Computed values

## c-silicon, Pt–Ga complex (PtSi–GaSi), charge 0, spin 1/2, about Cs symmetry, nucleus: Pt with 3 Si at 2.33 to 2.35 Å and 1 Ga at 2.50 Å, part of the defect and with the most spin
PBEsol on HSE06 geometries results
remark: transition-metal guests' couplings missed their lab check; the orbital term is left out, and may be large
anisotropic ¹⁹⁵Pt hyperfine coupling constant b (A∥ = a + 2b): 201 MHz